Eu1 H2 I2 Sr1 [#99] / r²SCAN+rVV10 shifted to the HSE06 gap / long-wavelength refractive index: 2.00 / electronic part of the relative permittivity (ε_el): 4.01 / refractive index n (λ = 589 nm): 2.07 / zero-frequency electronic birefringence Δn(0): 0.019 / birefringence (λ = 589 nm): 0.019 / V-number: 18
As2 Co1 O7 Sr1 [#14] / r²SCAN+U shifted to the HSE06 gap / long-wavelength refractive index: 1.76 / electronic part of the relative permittivity (ε_el): 3.09 / refractive index n (λ = 589 nm): 1.78 / zero-frequency electronic birefringence Δn(0): 0.024 / birefringence (λ = 589 nm): 0.025 / V-number: 44
F8 K3 W1 [#36] / r²SCAN+U shifted to the HSE06 gap / long-wavelength refractive index: 1.53 / electronic part of the relative permittivity (ε_el): 2.35 / refractive index n (λ = 589 nm): 1.55 / zero-frequency electronic birefringence Δn(0): 0.014 / birefringence (λ = 589 nm): 0.014 / threshold energy for direct absorption of 1 per micrometer: 3.65 eV
Bi1 S3 Tl3 [#11] / r²SCAN+rVV10 shifted to the HSE06 gap / long-wavelength refractive index: 3.36 / electronic part of the relative permittivity (ε_el): 11.3 / refractive index n (λ = 589 nm): 4.16 / zero-frequency electronic birefringence Δn(0): 0.027 / birefringence (λ = 589 nm): 0.202 / threshold energy for direct absorption of 1 per micrometer: 1.38 eV
F34 Fe7 Pb7 [#2] / r²SCAN+U shifted to the HSE06 gap / long-wavelength refractive index: 1.73 / electronic part of the relative permittivity (ε_el): 2.98 / refractive index n (λ = 589 nm): 1.76 / zero-frequency electronic birefringence Δn(0): 0.024 / birefringence (λ = 589 nm): 0.027 / threshold energy for direct absorption of 1 per micrometer: 3.69 eV
Cl3 O1 V1 [#62] / r²SCAN+rVV10 shifted to the HSE06 gap / long-wavelength refractive index: 1.92 / electronic part of the relative permittivity (ε_el): 3.68 / refractive index n (λ = 589 nm): 2.00 / zero-frequency electronic birefringence Δn(0): 0.052 / birefringence (λ = 589 nm): 0.086 / V-number: 15
Br2 I2 K2 Sr1 [#12] / r²SCAN+rVV10 shifted to the HSE06 gap / long-wavelength refractive index: 1.78 / electronic part of the relative permittivity (ε_el): 3.17 / refractive index n (λ = 589 nm): 1.82 / zero-frequency electronic birefringence Δn(0): 0.033 / birefringence (λ = 589 nm): 0.038 / V-number: 29
magnesium cobalt pyrophosphate [#2] / r²SCAN+U shifted to the HSE06 gap / long-wavelength refractive index: 1.66 / electronic part of the relative permittivity (ε_el): 2.76 / refractive index n (λ = 589 nm): 1.68 / zero-frequency electronic birefringence Δn(0): 0.033 / birefringence (λ = 589 nm): 0.035 / V-number: 69